First-principles data

Q: What does DFT-PBEsol give for tetragonal BaRu2BGe2 (space group P4/mmm)?
A: The mass per unit volume is 7.728 g cm⁻³, the average nearest-neighbor distance ⟨d_NN⟩ is 2.404 Å, the lattice parameter a is 4.157 Å, the lattice parameter c is 6.162 Å and the average nearest-neighbor distance at the 2-coordinate Ba site is 3.081 Å.

Task: estimate the DFT-PBEsol result for B19 MoRh ([100], [001] shear strain component = +1.5%).
Answer: DOS near E_F (about ±0.2 eV) 0.763 states/eV per atom, ⟨v_F⟩ 5.103 10⁵ m/s, E_strained − E_unstrained 1.322 meV/atom and τ 2.007 GPa

Q: What does DFT-r2SCAN give for tetragonal YRu2GaSi (space group I4mm)?
A: The ρλ figure of merit for c-axis transport is 112.2 10⁻¹⁶ Ω m².

Q: What does DFT-r2SCAN give for SnV3CGe3 (space group P3m1) (on the lattice of SnSi3CGe3)?
A: The magnetic moment is 0.4 μB per atom.

Q: What does rev-vdW-DF2 give for monoclinic FeNi2Te4 (space group C2/m)?
A: The cell volume per atom is 20 Å3/atom.

Q: What does SG4 give for PdPtNiSi3 (space group R3m)?
A: The cell volume per atom is 15 Å3/atom.

Q: What does DFT-PBEsol give for SrCaGe2 (space group Amm2)?
A: The DOS near E_F (about ±0.4 eV) is 0.416 states/eV per atom, the largest normal-mode wavenumber at the simulation cell's Brillouin-zone center is 206.4 cm^-1 and the alloy formation enthalpy from the Cmcm parent compounds SrGe and CaGe is 10.91 meV/atom.

Task: estimate the DFT-PBEsol result for rhombohedral Lu2BiSbO6 (space group R3).
Answer: cell volume per atom 15 Å3/atom

Task: estimate the rVV10 result for monoclinic Ca2PbBr6 (space group C2/m).
Answer: cell volume per atom 34 Å3/atom

Task: estimate the DFT-r2SCAN result for Al4BSb5 (space group Imm2).
Answer: hole conductivity effective mass (directional harmonic mean) 0.169 mₑ

Task: estimate the PET-MAD-S 1.6+D3(BJ) (machine-learned potential) result for tetragonal CuGa2AsS2 (space group I-4m2).
Answer: compression modulus 75 GPa

Task: estimate the HSE12s result for hexagonal LuIr (space group P6_3/mmc) (uniaxial strain ∥ [0001]: -2.4%).
Answer: DOS near E_F (about ±0.2 eV) 0.567 states/eV per atom, ⟨v_F⟩ 3.649 10⁵ m/s and uniaxial stress (tension positive) -2.197 GPa